Calculated properties

According to r2SCAN, K2LiCuH4 [Fddd] has an E_above_hull of 16 meV/atom, a cohesive energy Ec of 2.34 eV atom⁻¹ and a density of 1.99 g/cm³.
At the r2SCAN level, Sc2Pd3Ga2 [C2/m] shows a Drude plasma frequency of 3.90 eV, an rms band velocity at the Fermi level of 4.45 ×10⁵ m/s, a figure of merit ρ0λ of 15.8 ×10⁻¹⁶ Ω m², an ωp,min of 3.60 eV, a largest intraband plasma frequency of 4.11 eV and a ρ × λ (best axis) of 14.9 ×10⁻¹⁶ Ω m².